monoclinic Ag2 Ru1 Y8 (C2/m) by DFT-r2SCAN → mean atomic volume 27.1 Å³ per atom
orthorhombic C2 La1 Ru1 (Amm2) by DFT-r2SCAN → second-order elastic constant C11 192 GPa, second-order elastic constant C12 63.6 GPa, second-order elastic constant C13 97.5 GPa, second-order elastic constant C22 355 GPa, second-order elastic constant C23 168 GPa, second-order elastic constant C33 274 GPa
Ce2NSCl2 (Pmc21) by r2SCAN+rVV10 → formation energy from the elements -2.28 eV/atom
rhombohedral Mn1 O24 P6 Sn2 Ti3 (R3) by r2SCAN+U → P–O nearest-neighbor distance 1.50 angstrom, Ti–O nearest-neighbor distance 1.85 angstrom, Mn–O nearest-neighbor distance 2.07 angstrom, Sn–O nearest-neighbor distance 2.18 angstrom